First-principles data

Ag1 As1 Ca1 (#186)
functional: r2SCAN
occupation n_4d per Ag atom: 9.9
centroid of the occupied Ag 4d PDOS (E_VBM = 0): -5.56 eV
occupation n_4s per As atom: 1.8
centroid of the occupied As 4s PDOS (E_VBM = 0): -11.45 eV
occupation n_4p per As atom: 4.7
centroid of the occupied As 4p PDOS (E_VBM = 0): -3.03 eV